Relaxed structures from a DFT study of the reaction O-GaCl2* + H2O → O-GaCl(OH)* + HCl (co-reactant's ligand exchange; following O-H* + GaCl3 → O-GaCl2* + HCl; the grafted Ga is bonded to one O and two OH of the surface) on hydroxylated β-Ga2O3(010), with 5.8 terminal OH and 5.8 bridging OH per nm²

They can include metastable forms and reference structures, such as a clean host or a free molecule. Learned potentials proposed many of the starting structures, and made any amorphous part.

A slab (Cl2Ga49H33O89), relaxed in r2SCAN+rVV10 with the first 64 atoms held:
173
Lattice="11.595 0 0 -2.9132 11.8541 0 0 0 27.5" pbc="T T F"
H 0.086 2.013 6
H 5.876 2.017 6.003
H 3.481 5.823 6.08
H 9.279 5.826 6.08
H 0.776 6.104 6.14
H 6.575 6.106 6.142
H 3.143 9.469 6.338
H 8.938 9.467 6.337
O 2.661 6.245 6.366
O 8.458 6.245 6.366
O -0.102 5.953 6.536
O 5.697 5.956 6.538
O 2.764 10.25 6.752
O 8.56 10.249 6.75
O -0.211 1.915 6.909
O 5.583 1.913 6.912
H -0.789 7.461 7.334
H 5.008 7.463 7.335
H 4.661 0.448 7.402
H 10.461 0.448 7.402
H -1.98 11.414 7.382
H 3.818 11.414 7.382
H 4.384 3.201 7.571
H 10.173 3.206 7.567
Ga 0.117 4.928 8.009
Ga 5.914 4.929 8.009
Ga 2.827 6.977 7.999
Ga 8.624 6.977 8
O 1.466 0.061 8.066
O 7.262 0.062 8.067
O -1.32 7.886 8.054
O 4.476 7.888 8.054
O 1.3 11.826 8.138
O 7.098 11.827 8.137
O 1.547 3.789 8.156
O 7.344 3.789 8.156
O 4.306 3.982 8.152
O 10.102 3.982 8.155
O 1.374 8.075 8.206
O 7.172 8.075 8.206
Ga 1.709 9.922 8.244
Ga 7.506 9.922 8.244
Ga 1.116 1.959 8.26
Ga 6.912 1.959 8.261
Ga 2.921 4.041 9.534
Ga 8.717 4.042 9.535
Ga 4.236 1.048 9.644
Ga 10.034 1.049 9.644
O 2.686 2.036 9.598
O 8.483 2.036 9.598
O 0.06 5.902 9.586
O 5.857 5.903 9.587
O 2.857 5.961 9.554
O 8.654 5.961 9.554
Ga -0.03 7.827 9.558
Ga 5.768 7.827 9.558
O 0.17 9.834 9.603
O 5.967 9.835 9.604
Ga -1.381 10.825 9.586
Ga 4.416 10.825 9.586
O 2.834 9.941 9.747
O 8.632 9.941 9.747
O 0.026 1.931 9.768
O 5.823 1.93 9.769
O -1.287 7.881 11.041
O 4.506 7.882 11.045
O 1.538 3.853 11.132
O 7.335 3.85 11.137
O 4.149 3.983 11.051
O 9.938 3.98 11.067
Ga -0.046 4.838 11.072
Ga 5.763 4.847 11.085
Ga 2.9 7.005 11.064
Ga 8.699 7.007 11.064
O 1.331 8.013 11.138
O 7.127 8.011 11.132
O 4.276 0.05 11.19
O 10.073 0.047 11.185
Ga 1.326 1.873 11.221
Ga 7.124 1.877 11.222
Ga 1.55 9.995 11.21
Ga 7.345 9.991 11.208
O -1.4 11.818 11.153
O 4.392 11.817 11.155
Ga 8.768 4.048 12.602
Ga 2.972 4.05 12.557
O 0.042 5.892 12.583
O 5.832 5.893 12.599
O 2.819 5.971 12.583
O 8.614 5.969 12.578
Ga -0.11 7.814 12.56
Ga 5.68 7.808 12.562
O 0.1 9.807 12.644
O 5.893 9.795 12.636
Ga 4.348 1.074 12.728
Ga 10.145 1.07 12.724
O 0.162 1.933 12.739
O 2.769 2.064 12.658
O 8.567 2.057 12.654
O 2.713 9.93 12.74
O 8.515 9.934 12.732
Ga -1.474 10.812 12.703
Ga 4.325 10.807 12.705
O 5.966 1.924 12.754
O 4.249 4.023 14.016
O -1.387 7.863 14.013
O 10.009 4.042 14.083
Ga 0.019 4.866 14.096
Ga 5.857 4.883 14.145
Ga 2.828 6.988 14.113
Ga 8.626 6.971 14.108
O 4.408 7.863 14.058
O 7.07 7.956 14.13
O 10.079 0.027 14.235
Ga 7.23 1.885 14.248
O 1.587 3.889 14.174
O 7.415 3.908 14.172
O 1.253 7.95 14.163
Ga 1.449 9.966 14.219
Ga 7.248 9.97 14.213
O 4.284 0.04 14.255
Ga 1.397 1.894 14.262
O -1.43 11.829 14.254
O 4.365 11.807 14.259
Ga 3.152 4.001 15.503
Ga 5.624 7.822 15.495
Ga -0.292 7.877 15.527
O 8.596 2.128 15.6
O 2.803 2.16 15.626
O 0.155 5.947 15.643
O 2.746 5.914 15.643
O 5.77 5.925 15.633
O 0.061 9.72 15.582
O 5.855 9.687 15.568
O 0.036 1.955 15.663
O 5.836 1.989 15.664
Ga 8.872 4.023 15.657
O 8.673 5.979 15.659
O 2.761 9.846 15.716
O 8.542 9.88 15.721
Ga 4.236 1.03 15.811
Ga 10.02 1.014 15.807
Ga -1.414 10.794 15.79
Ga 4.402 10.773 15.8
H 1.803 5.969 15.926
H -0.094 2.777 16.184
H -0.371 5.428 16.327
H 9.17 6.479 16.363
H 8.009 10.3 16.442
H 6.219 2.345 16.484
H 2.233 10.148 16.479
O 10.408 4.08 16.813
O -1.287 7.552 17.046
O 4.085 4.232 17.121
O 4.351 0.042 17.336
O 5.13 7.488 17.3
O 7.338 11.811 17.256
O -1.233 11.48 17.443
O 4.57 11.503 17.435
Ga 5.415 5.551 17.471
H -1.599 8.334 17.51
Cl 7.324 4.113 17.6
H 0.515 11.67 17.594
H 0.888 0.093 17.737
H 4.21 3.465 17.743
H 10.172 4.096 17.746
H 6.471 11.667 17.673
H 6.668 0.031 17.776
H 5.14 8.087 18.052
H 4.572 1.341 18.49
O 4.782 2.277 18.698
H 4.768 2.42 19.647
Cl 5.222 5.639 19.666

A slab (Cl2Ga49H31O88), relaxed in r2SCAN+rVV10 with the first 64 atoms held:
170
Lattice="11.595 0 0 -2.9132 11.8541 0 0 0 27.5" pbc="T T F"
H 0.086 2.013 6
H 5.876 2.017 6.003
H 3.481 5.823 6.08
H 9.279 5.826 6.08
H 0.776 6.104 6.14
H 6.575 6.106 6.142
H 3.143 9.469 6.338
H 8.938 9.467 6.337
O 2.661 6.245 6.366
O 8.458 6.245 6.366
O -0.102 5.953 6.536
O 5.697 5.956 6.538
O 2.764 10.25 6.752
O 8.56 10.249 6.75
O -0.211 1.915 6.909
O 5.583 1.913 6.912
H -0.789 7.461 7.334
H 5.008 7.463 7.335
H 4.661 0.448 7.402
H 10.461 0.448 7.402
H -1.98 11.414 7.382
H 3.818 11.414 7.382
H 4.384 3.201 7.571
H 10.173 3.206 7.567
Ga 0.117 4.928 8.009
Ga 5.914 4.929 8.009
Ga 2.827 6.977 7.999
Ga 8.624 6.977 8
O 1.466 0.061 8.066
O 7.262 0.062 8.067
O -1.32 7.886 8.054
O 4.476 7.888 8.054
O 1.3 11.826 8.138
O 7.098 11.827 8.137
O 1.547 3.789 8.156
O 7.344 3.789 8.156
O 4.306 3.982 8.152
O 10.102 3.982 8.155
O 1.374 8.075 8.206
O 7.172 8.075 8.206
Ga 1.709 9.922 8.244
Ga 7.506 9.922 8.244
Ga 1.116 1.959 8.26
Ga 6.912 1.959 8.261
Ga 2.921 4.041 9.534
Ga 8.717 4.042 9.535
Ga 4.236 1.048 9.644
Ga 10.034 1.049 9.644
O 2.686 2.036 9.598
O 8.483 2.036 9.598
O 0.06 5.902 9.586
O 5.857 5.903 9.587
O 2.857 5.961 9.554
O 8.654 5.961 9.554
Ga -0.03 7.827 9.558
Ga 5.768 7.827 9.558
O 0.17 9.834 9.603
O 5.967 9.835 9.604
Ga -1.381 10.825 9.586
Ga 4.416 10.825 9.586
O 2.834 9.941 9.747
O 8.632 9.941 9.747
O 0.026 1.931 9.768
O 5.823 1.93 9.769
O 4.149 3.988 11.047
O -1.282 7.881 11.046
O 1.54 3.855 11.125
O 7.336 3.852 11.136
O 9.94 3.979 11.065
Ga -0.045 4.841 11.076
Ga 5.764 4.85 11.085
Ga 2.904 7.002 11.071
Ga 8.7 7.013 11.059
O 4.508 7.885 11.05
O 1.336 8.009 11.14
O 7.126 8.012 11.135
O 4.278 0.046 11.19
O 10.072 0.047 11.185
Ga 1.329 1.869 11.21
Ga 7.123 1.877 11.221
Ga 1.556 9.991 11.217
Ga 7.342 9.99 11.208
O -1.401 11.813 11.151
O 4.394 11.817 11.155
Ga 2.965 4.056 12.545
O 2.771 2.052 12.638
Ga 8.772 4.052 12.597
O 0.052 5.885 12.592
O 5.831 5.897 12.6
O 2.836 5.983 12.601
O 8.616 5.968 12.567
Ga -0.096 7.804 12.566
Ga 5.672 7.815 12.574
O 0.11 9.792 12.648
O 5.893 9.803 12.641
Ga 4.356 1.066 12.732
Ga 10.144 1.069 12.722
O 0.158 1.939 12.73
O 5.971 1.926 12.749
O 8.57 2.064 12.656
O 8.508 9.94 12.736
Ga -1.465 10.789 12.689
Ga 4.323 10.815 12.711
O 2.715 9.933 12.752
O 4.247 3.985 13.992
O -1.38 7.849 14.012
O 1.604 3.887 14.133
O 10.019 4.046 14.08
Ga 0.036 4.858 14.114
Ga 5.843 4.864 14.129
Ga 2.848 6.99 14.145
Ga 8.63 6.969 14.094
O 4.425 7.875 14.098
O 7.081 7.962 14.126
Ga 1.422 1.873 14.206
Ga 7.242 1.896 14.247
O 7.418 3.92 14.173
O 1.264 7.947 14.189
Ga 1.454 9.969 14.244
Ga 7.246 10.001 14.218
O -1.403 11.81 14.223
O 4.294 0.048 14.266
O 10.084 0.063 14.256
O 4.379 11.824 14.258
Ga 3.141 3.99 15.466
Ga 5.712 7.814 15.505
Ga -0.299 7.86 15.539
O 5.846 2.025 15.631
O 2.781 2.149 15.613
O 8.609 2.171 15.619
Ga 8.902 4.05 15.643
O 5.621 5.893 15.608
O 0.048 9.712 15.599
O 5.857 9.702 15.562
O 0.098 1.978 15.654
O 0.133 5.922 15.667
O 2.72 5.891 15.672
O 8.566 5.986 15.652
O 2.761 9.87 15.741
O 8.55 9.898 15.727
Ga 4.249 1.061 15.823
Ga 10.05 1.079 15.824
Ga -1.401 10.821 15.788
Ga 4.408 10.789 15.802
H 1.76 5.936 15.919
H -0.435 5.382 16.345
H 9.094 6.477 16.345
H 8.005 10.31 16.439
H 0.618 1.885 16.466
H 6.21 2.391 16.453
H 2.234 10.247 16.479
O 10.286 4.248 16.907
O 4.193 4.064 17.047
O -1.357 7.536 17.018
O 4.455 0.043 17.298
O 10.266 0.015 17.273
O -1.328 11.733 17.345
O 5.85 7.477 17.366
H -1.733 8.319 17.431
O 4.581 11.562 17.416
Ga 5.458 5.536 17.461
H 6.481 11.739 17.687
H -2.208 11.782 17.746
H 0.68 11.762 17.723
H 6.65 0.011 17.773
Cl 7.24 4.162 17.767
H 9.943 4.472 17.778
H 3.749 3.826 17.871
H 5.593 8.081 18.07
Cl 4.558 5.756 19.465

A slab (ClGa49H32O89), relaxed in r2SCAN+rVV10 with the first 64 atoms held:
171
Lattice="11.595 0 0 -2.9132 11.8541 0 0 0 27.5" pbc="T T F"
H 0.086 2.013 6
H 5.876 2.017 6.003
H 3.481 5.823 6.08
H 9.279 5.826 6.08
H 0.776 6.104 6.14
H 6.575 6.106 6.142
H 3.143 9.469 6.338
H 8.938 9.467 6.337
O 2.661 6.245 6.366
O 8.458 6.245 6.366
O -0.102 5.953 6.536
O 5.697 5.956 6.538
O 2.764 10.25 6.752
O 8.56 10.249 6.75
O -0.211 1.915 6.909
O 5.583 1.913 6.912
H -0.789 7.461 7.334
H 5.008 7.463 7.335
H 4.661 0.448 7.402
H 10.461 0.448 7.402
H -1.98 11.414 7.382
H 3.818 11.414 7.382
H 4.384 3.201 7.571
H 10.173 3.206 7.567
Ga 0.117 4.928 8.009
Ga 5.914 4.929 8.009
Ga 2.827 6.977 7.999
Ga 8.624 6.977 8
O 1.466 0.061 8.066
O 7.262 0.062 8.067
O -1.32 7.886 8.054
O 4.476 7.888 8.054
O 1.3 11.826 8.138
O 7.098 11.827 8.137
O 1.547 3.789 8.156
O 7.344 3.789 8.156
O 4.306 3.982 8.152
O 10.102 3.982 8.155
O 1.374 8.075 8.206
O 7.172 8.075 8.206
Ga 1.709 9.922 8.244
Ga 7.506 9.922 8.244
Ga 1.116 1.959 8.26
Ga 6.912 1.959 8.261
Ga 2.921 4.041 9.534
Ga 8.717 4.042 9.535
Ga 4.236 1.048 9.644
Ga 10.034 1.049 9.644
O 2.686 2.036 9.598
O 8.483 2.036 9.598
O 0.06 5.902 9.586
O 5.857 5.903 9.587
O 2.857 5.961 9.554
O 8.654 5.961 9.554
Ga -0.03 7.827 9.558
Ga 5.768 7.827 9.558
O 0.17 9.834 9.603
O 5.967 9.835 9.604
Ga -1.381 10.825 9.586
Ga 4.416 10.825 9.586
O 2.834 9.941 9.747
O 8.632 9.941 9.747
O 0.026 1.931 9.768
O 5.823 1.93 9.769
O 4.142 3.979 11.048
O -1.284 7.878 11.045
O 4.505 7.89 11.049
O 7.338 3.847 11.131
O 1.534 3.853 11.13
O 9.938 3.979 11.071
Ga -0.048 4.841 11.074
Ga 5.762 4.832 11.063
Ga 2.902 7.005 11.068
Ga 8.699 7.007 11.064
O 1.332 8.012 11.141
O 7.13 8.014 11.134
O 4.275 0.05 11.191
O 10.076 0.043 11.184
Ga 1.323 1.87 11.224
Ga 7.13 1.873 11.216
Ga 1.552 9.996 11.213
Ga 7.352 9.989 11.213
O -1.401 11.815 11.157
O 4.396 11.812 11.155
Ga 2.952 4.052 12.549
O 8.576 2.049 12.65
Ga 8.777 4.045 12.611
O 0.044 5.888 12.589
O 5.829 5.899 12.559
O 2.825 5.978 12.595
O 8.615 5.968 12.577
Ga -0.102 7.811 12.563
Ga 5.679 7.813 12.567
O 5.898 9.792 12.646
Ga 4.349 1.077 12.731
Ga 10.151 1.06 12.726
O 0.159 1.939 12.743
O 5.972 1.919 12.739
O 2.763 2.06 12.657
O 0.106 9.805 12.654
O 2.716 9.928 12.744
O 8.521 9.94 12.742
Ga -1.466 10.818 12.714
Ga 4.329 10.803 12.705
O 4.239 4.002 13.985
O -1.372 7.853 14.019
O 7.421 3.904 14.136
O 9.984 4.065 14.12
Ga 5.855 4.843 14.057
Ga 0.006 4.856 14.101
Ga 2.847 6.984 14.135
Ga 8.642 6.961 14.108
O 4.432 7.851 14.096
O 7.092 7.957 14.129
O 10.082 0.029 14.245
Ga 7.244 1.87 14.231
O 1.584 3.892 14.167
O 1.268 7.945 14.182
Ga 1.459 9.977 14.231
Ga 7.26 9.973 14.23
O 4.288 0.055 14.265
Ga 1.401 1.905 14.266
O -1.424 11.843 14.261
O 4.375 11.796 14.26
Ga 3.188 4.01 15.495
O 5.736 5.869 15.539
Ga 5.704 7.784 15.507
Ga -0.274 7.882 15.529
O 5.833 2.044 15.589
O 8.583 2.13 15.605
O 0.064 9.727 15.584
O 5.863 9.665 15.588
O 0.03 1.974 15.667
O 2.806 2.186 15.651
Ga 8.791 4.039 15.694
O 0.153 5.933 15.655
O 2.739 5.89 15.671
O 8.633 6.016 15.689
O 2.763 9.847 15.727
O 8.56 9.904 15.74
Ga 10.013 1.031 15.809
Ga 4.256 1.062 15.824
Ga -1.39 10.824 15.812
Ga 4.413 10.761 15.805
H 1.779 5.929 15.912
H -0.098 2.792 16.189
H -0.394 5.431 16.331
H 6.208 2.508 16.354
H 9.178 6.508 16.364
H 2.24 10.214 16.47
H 8.022 10.323 16.457
O 10.328 4.098 16.855
O 7.28 4.13 17.066
O 4.285 4.173 17.073
O -1.265 7.553 17.052
O 4.495 0.075 17.314
Ga 5.814 5.369 17.344
O 7.316 11.832 17.264
O 5.69 7.346 17.364
O 4.533 11.543 17.42
O -1.195 11.565 17.437
H -1.595 8.34 17.495
H 0.91 0.153 17.725
H 6.444 11.686 17.671
H 0.706 11.759 17.705
H 3.661 11.814 17.738
H 10.144 4.162 17.797
H 4.009 3.721 17.877
H 7.507 3.726 17.912
H 5.715 7.93 18.127
Cl 5.822 5.164 19.547

A slab (Cl2Ga49H33O89), relaxed in r2SCAN+rVV10 with the first 64 atoms held:
173
Lattice="11.595 0 0 -2.9132 11.8541 0 0 0 27.5" pbc="T T F"
H 0.086 2.013 6
H 5.876 2.017 6.003
H 3.481 5.823 6.08
H 9.279 5.826 6.08
H 0.776 6.104 6.14
H 6.575 6.106 6.142
H 3.143 9.469 6.338
H 8.938 9.467 6.337
O 2.661 6.245 6.366
O 8.458 6.245 6.366
O -0.102 5.953 6.536
O 5.697 5.956 6.538
O 2.764 10.25 6.752
O 8.56 10.249 6.75
O -0.211 1.915 6.909
O 5.583 1.913 6.912
H -0.789 7.461 7.334
H 5.008 7.463 7.335
H 4.661 0.448 7.402
H 10.461 0.448 7.402
H -1.98 11.414 7.382
H 3.818 11.414 7.382
H 4.384 3.201 7.571
H 10.173 3.206 7.567
Ga 0.117 4.928 8.009
Ga 5.914 4.929 8.009
Ga 2.827 6.977 7.999
Ga 8.624 6.977 8
O 1.466 0.061 8.066
O 7.262 0.062 8.067
O -1.32 7.886 8.054
O 4.476 7.888 8.054
O 1.3 11.826 8.138
O 7.098 11.827 8.137
O 1.547 3.789 8.156
O 7.344 3.789 8.156
O 4.306 3.982 8.152
O 10.102 3.982 8.155
O 1.374 8.075 8.206
O 7.172 8.075 8.206
Ga 1.709 9.922 8.244
Ga 7.506 9.922 8.244
Ga 1.116 1.959 8.26
Ga 6.912 1.959 8.261
Ga 2.921 4.041 9.534
Ga 8.717 4.042 9.535
Ga 4.236 1.048 9.644
Ga 10.034 1.049 9.644
O 2.686 2.036 9.598
O 8.483 2.036 9.598
O 0.06 5.902 9.586
O 5.857 5.903 9.587
O 2.857 5.961 9.554
O 8.654 5.961 9.554
Ga -0.03 7.827 9.558
Ga 5.768 7.827 9.558
O 0.17 9.834 9.603
O 5.967 9.835 9.604
Ga -1.381 10.825 9.586
Ga 4.416 10.825 9.586
O 2.834 9.941 9.747
O 8.632 9.941 9.747
O 0.026 1.931 9.768
O 5.823 1.93 9.769
O -1.286 7.886 11.042
O 1.54 3.858 11.132
O 7.335 3.853 11.137
O 4.143 3.993 11.061
O 9.937 3.978 11.067
Ga -0.045 4.836 11.07
Ga 5.76 4.852 11.09
Ga 2.902 6.998 11.073
Ga 8.701 7.012 11.059
O 4.51 7.876 11.053
O 1.335 8.009 11.134
O 7.125 8.005 11.136
O -1.401 11.817 11.146
O 4.281 0.047 11.188
O 10.068 0.046 11.185
Ga 1.332 1.876 11.21
Ga 7.118 1.878 11.222
Ga 1.559 9.992 11.212
Ga 7.338 9.987 11.205
O 4.394 11.819 11.155
O 2.768 2.055 12.629
Ga 2.971 4.058 12.581
Ga 8.761 4.052 12.594
O 0.04 5.896 12.579
O 5.824 5.88 12.617
O 2.823 5.988 12.607
O 8.618 5.966 12.57
Ga -0.096 7.812 12.557
Ga 5.675 7.802 12.577
O 0.114 9.793 12.64
O 5.898 9.798 12.638
Ga 4.354 1.074 12.726
Ga 10.144 1.066 12.722
O 0.155 1.938 12.728
O 8.569 2.065 12.662
O 2.726 9.921 12.74
O 8.506 9.938 12.728
Ga -1.466 10.783 12.674
Ga 4.329 10.809 12.706
O 5.967 1.94 12.752
O -1.391 7.87 14.001
O 1.574 3.883 14.15
O 4.178 4.008 14.071
O 10.025 4.041 14.077
Ga 5.798 4.834 14.149
Ga 0.033 4.873 14.092
Ga 2.858 6.999 14.145
Ga 8.631 6.964 14.097
O 4.435 7.884 14.097
O 7.09 7.963 14.129
O 4.315 0.033 14.244
Ga 1.421 1.865 14.196
Ga 7.254 1.894 14.246
O 7.408 3.918 14.19
O 1.266 7.96 14.181
Ga 1.467 9.968 14.23
Ga 7.25 9.998 14.21
O -1.408 11.801 14.203
O 4.389 11.821 14.25
O 10.085 0.061 14.258
Ga 5.721 7.82 15.508
Ga -0.306 7.9 15.518
O 5.885 1.974 15.635
O 2.797 2.09 15.552
O 8.629 2.175 15.632
Ga 3.01 3.968 15.583
Ga 8.92 4.043 15.63
O 5.664 5.911 15.606
O 0.12 5.977 15.624
O 0.054 9.736 15.602
O 5.865 9.705 15.561
O 0.135 1.93 15.708
O 2.756 5.937 15.689
O 8.605 5.969 15.656
O 2.767 9.868 15.735
O 8.556 9.892 15.728
Ga 4.268 1.049 15.798
Ga 10.065 1.069 15.833
Ga -1.406 10.832 15.773
Ga 4.414 10.79 15.796
H 1.814 6.009 15.958
H -0.441 5.498 16.307
H 0.702 1.608 16.439
H 6.185 2.426 16.437
H 9.116 6.471 16.352
H 8.003 10.301 16.436
H 2.24 10.244 16.473
O 10.316 4.218 16.932
O 4.319 3.971 16.981
O -1.337 7.547 17.018
H 0.565 3.863 17.123
O 1.539 3.958 17.243
O 4.457 0.048 17.291
O -1.383 11.806 17.302
O 7.332 11.843 17.278
Ga 5.426 5.546 17.433
O 5.86 7.49 17.38
H -1.736 8.317 17.432
O 4.579 11.541 17.422
H -2.241 11.744 17.749
H 6.449 11.712 17.672
H 0.68 11.78 17.713
H 6.651 0.017 17.76
H 3.944 3.648 17.81
H 9.929 4.437 17.787
Cl 7.248 4.277 17.889
H 1.678 4.639 17.914
H 5.54 8.092 18.059
Cl 4.205 5.823 19.275

A slab (Cl2Ga49H33O89), relaxed in r2SCAN+rVV10 with the first 64 atoms held:
173
Lattice="11.595 0 0 -2.9132 11.8541 0 0 0 27.5" pbc="T T F"
H 0.086 2.013 6
H 5.876 2.017 6.003
H 3.481 5.823 6.08
H 9.279 5.826 6.08
H 0.776 6.104 6.14
H 6.575 6.106 6.142
H 3.143 9.469 6.338
H 8.938 9.467 6.337
O 2.661 6.245 6.366
O 8.458 6.245 6.366
O -0.102 5.953 6.536
O 5.697 5.956 6.538
O 2.764 10.25 6.752
O 8.56 10.249 6.75
O -0.211 1.915 6.909
O 5.583 1.913 6.912
H -0.789 7.461 7.334
H 5.008 7.463 7.335
H 4.661 0.448 7.402
H 10.461 0.448 7.402
H -1.98 11.414 7.382
H 3.818 11.414 7.382
H 4.384 3.201 7.571
H 10.173 3.206 7.567
Ga 0.117 4.928 8.009
Ga 5.914 4.929 8.009
Ga 2.827 6.977 7.999
Ga 8.624 6.977 8
O 1.466 0.061 8.066
O 7.262 0.062 8.067
O -1.32 7.886 8.054
O 4.476 7.888 8.054
O 1.3 11.826 8.138
O 7.098 11.827 8.137
O 1.547 3.789 8.156
O 7.344 3.789 8.156
O 4.306 3.982 8.152
O 10.102 3.982 8.155
O 1.374 8.075 8.206
O 7.172 8.075 8.206
Ga 1.709 9.922 8.244
Ga 7.506 9.922 8.244
Ga 1.116 1.959 8.26
Ga 6.912 1.959 8.261
Ga 2.921 4.041 9.534
Ga 8.717 4.042 9.535
Ga 4.236 1.048 9.644
Ga 10.034 1.049 9.644
O 2.686 2.036 9.598
O 8.483 2.036 9.598
O 0.06 5.902 9.586
O 5.857 5.903 9.587
O 2.857 5.961 9.554
O 8.654 5.961 9.554
Ga -0.03 7.827 9.558
Ga 5.768 7.827 9.558
O 0.17 9.834 9.603
O 5.967 9.835 9.604
Ga -1.381 10.825 9.586
Ga 4.416 10.825 9.586
O 2.834 9.941 9.747
O 8.632 9.941 9.747
O 0.026 1.931 9.768
O 5.823 1.93 9.769
O -1.284 7.881 11.048
O 4.508 7.877 11.048
O 1.538 3.858 11.135
O 7.339 3.853 11.129
O 4.15 3.987 11.054
O 9.941 3.982 11.065
Ga -0.046 4.845 11.08
Ga 5.767 4.848 11.087
Ga 2.898 7.007 11.064
Ga 8.701 7.009 11.061
O 1.329 8.012 11.14
O 7.127 8.008 11.133
O 4.27 0.048 11.187
O 10.073 0.044 11.183
Ga 1.323 1.877 11.222
Ga 7.128 1.875 11.214
Ga 1.546 9.992 11.207
Ga 7.346 9.989 11.208
O -1.4 11.822 11.155
O 4.392 11.813 11.154
O 8.569 2.052 12.639
Ga 8.766 4.047 12.594
Ga 2.973 4.06 12.555
O 0.04 5.898 12.595
O 5.84 5.889 12.607
O 2.814 5.976 12.587
O 8.622 5.971 12.573
Ga -0.113 7.819 12.576
Ga 5.682 7.802 12.566
O 0.095 9.806 12.641
O 5.894 9.787 12.638
Ga 4.342 1.08 12.718
Ga 10.145 1.065 12.724
O 0.159 1.934 12.737
O 5.96 1.928 12.732
O 2.768 2.08 12.666
O 2.71 9.923 12.735
O 8.519 9.929 12.729
Ga -1.474 10.818 12.708
Ga 4.324 10.797 12.699
O 4.24 4.059 14.039
O -1.391 7.855 14.046
O 7.41 3.884 14.144
O 10.01 4.041 14.076
Ga 0.005 4.891 14.121
Ga 2.819 6.996 14.116
Ga 8.618 6.969 14.103
O 4.41 7.848 14.06
O 7.067 7.955 14.139
O 10.079 0.019 14.231
O 4.284 0.056 14.243
Ga 7.223 1.871 14.219
O 1.566 3.895 14.188
Ga 5.871 4.88 14.155
O 1.244 7.95 14.174
Ga 1.451 9.979 14.215
Ga 7.255 9.967 14.212
O 4.363 11.799 14.247
Ga 1.382 1.898 14.265
O -1.431 11.841 14.256
Ga 3.113 4.006 15.493
Ga 5.606 7.845 15.511
O 5.824 2.035 15.612
O 8.59 2.095 15.574
O 2.802 2.173 15.644
Ga 8.876 3.97 15.635
O 2.721 5.906 15.644
O 8.704 5.912 15.611
Ga -0.304 7.906 15.559
O 5.861 9.696 15.582
O 0.07 9.757 15.551
O 0.027 1.945 15.663
O 5.835 5.941 15.651
O 0.104 5.971 15.68
O 2.761 9.855 15.706
O 8.569 9.872 15.685
Ga 4.246 1.041 15.806
Ga 10.019 0.987 15.814
Ga -1.405 10.817 15.804
Ga 4.4 10.782 15.802
H 1.789 5.985 15.955
H -0.118 2.764 16.186
H -0.442 5.462 16.35
H 6.269 2.301 16.434
H 8.257 6.318 16.39
H 2.232 10.188 16.459
H 8.035 10.161 16.456
O 10.385 4.031 16.819
O 4.044 4.279 17.171
O 4.785 7.488 17.197
O -1.09 7.868 17.235
O 4.46 0.088 17.32
O 7.323 11.827 17.289
Ga 5.388 5.62 17.447
O 4.514 11.558 17.418
O 7.857 7.519 17.546
H 8.829 7.742 17.507
O -1.226 11.499 17.458
Cl 7.256 4.027 17.576
H 10.134 4.001 17.747
H -0.833 8.66 17.722
H 6.456 11.692 17.707
H 0.665 11.771 17.698
H 0.861 0.04 17.765
H 4.085 3.548 17.798
H 3.645 11.819 17.75
H 4.916 8.079 17.946
H 7.688 7.212 18.445
Cl 5.519 5.9 19.618
